{"compound": "iridium monosilicide", "space_group": "#62", "system": "0.2 at.% Si-rich", "method": "PBEsol + transition-state theory with r²SCAN vibrations", "remark": "the same calculation in r2SCAN missed its lab check on diffusion in compounds; the perfect crystal would probably distort at 0 K; a lower path may exist; the crystal distorts easily, so it may depend on the cell; may not be converged with the cell's size", "Arrhenius activation energy at 300 °C of the net-transport (not tracer) diffusivity of Ir (along c) [eV]": 3.23, "log10 of the net-transport (not tracer) diffusivity of Ir in cm²/s at 100 °C (along c)": -47.9, "log10 of the net-transport (not tracer) diffusivity of Ir in cm²/s at 300 °C (along c)": -32.7, "log10 of the net-transport (not tracer) diffusivity of Ir in cm²/s at 400 °C (along c)": -28.5}